Simulation summary

| Compound | Space group | Functional | Energy above hull [meV/atom] | Cohesive energy [eV/atom] | Density [g/cm³] |
|---|---|---|---|---|---|
| C5H7Br3N2 | P2_1/c, no. 14 | r2SCAN+rVV10 | 252 | 4.18 | 2.59 |